When Ni2FeTaO6 in #146 is calculated with r²SCAN+U, the mass-specific isochoric heat capacity at 298 K is 0.426 J g⁻¹ K⁻¹.
When AgPdF3 in #11 is calculated with r2SCAN, the mass-specific isochoric heat capacity at 298 K is 0.402 J g⁻¹ K⁻¹.
We ran r2SCAN on Cd2B2O5 in P-1 and found that its mass-specific isochoric heat capacity at 298 K is 0.452 J g⁻¹ K⁻¹.
We ran r²SCAN+rVV10 on ordered Cs0.5Li0.5Cl in #129 and found that its mass-specific isochoric heat capacity at 298 K is 0.447 J g⁻¹ K⁻¹.
When TlSn2Cl5 in #140 is calculated with r²SCAN+rVV10, the mass-specific isochoric heat capacity at 298 K is 0.312 J g⁻¹ K⁻¹.
We ran r2SCAN on magnesium orthosilicate (Mg2SiO4) in #164 and found that its mass-specific isochoric heat capacity at 298 K is 0.827 J g⁻¹ K⁻¹.
When calcite-type ferric borate in #167 is calculated with r²SCAN+U, the mass-specific isochoric heat capacity at 298 K is 0.674 J g⁻¹ K⁻¹.
When bismuth oxyselenide (Bi2O2Se) in #15 is calculated with r²SCAN+rVV10, the mass-specific isochoric heat capacity at 298 K is 0.213 J g⁻¹ K⁻¹.
We ran r2SCAN on KLiO in #64 and found that its mass-specific isochoric heat capacity at 298 K is 0.977 J g⁻¹ K⁻¹.
When gallium vanadate (GaVO4) in #12 is calculated with r2SCAN, the mass-specific isochoric heat capacity at 298 K is 0.588 J g⁻¹ K⁻¹.
We ran r2SCAN on ordered Ba0.5Ca0.5P2O6 in #14 and found that its mass-specific isochoric heat capacity at 298 K is 0.585 J g⁻¹ K⁻¹.
When K7Fe5S10 in #15 is calculated with r²SCAN+rVV10, the mass-specific isochoric heat capacity at 298 K is 0.580 J g⁻¹ K⁻¹.